Simulation summary

With hybrid DFT (HSE06), we obtain for Al4PAs2Sb [I-42m, tetragonal] (+2% [100] uniaxial strain) a calculated energy band gap of 1.75 eV. Calculations on TaCa2NaO5 [Immm, orthorhombic] with r2SCAN+D3(BJ)-ATM yield a calculated energy band gap of 3.68 eV. With MGGAC, we obtain for WSi3C4 [Amm2, orthorhombic] (biaxial ε∥ = -1.5%, (001) plane) a calculated energy band gap of 0.00 eV. With DD-RSH-CAM, we obtain for Au2AsPO8 [C2, monoclinic] (+1.2% [010] uniaxial strain) a calculated energy band gap of 5.39 eV. Calculations on In3Hg2Ag3Te8 [P-4, tetragonal] with hybrid DFT (HSE06) yield a calculated energy band gap of 0.67 eV. With MS0, we obtain for calcite CaCO3 (under an applied pressure of 4 GPa) a calculated energy band gap of 5.93 eV. Calculations on K2TlAsCl6 [R3] with hybrid DFT (HSE06) (remark: doubtful: the cell may not be fully relaxed) yield a calculated energy band gap of 3.12 eV. With HSEsol, we obtain for CoPt5Ni2 [I4/mmm] a calculated energy band gap of 0.00 eV. With TASK, we obtain for InGa4As4Bi [Imm2, orthorhombic] (remark: doubtful: the gap is so narrow that the bands may be crossed or inverted) a calculated energy band gap of 0.13 eV. Calculations on Cd3Te2Cl2 [I213, cubic] with PBE0-1/3+SOC yield a calculated energy band gap of 3.47 eV. Calculations on SrMg2Br6 [P-62m, hexagonal] with AM05 yield a calculated energy band gap of 2.23 eV. Calculations on Ge2Si [Imma, orthorhombic] with HISS+SOC yield a calculated energy band gap of 1.15 eV.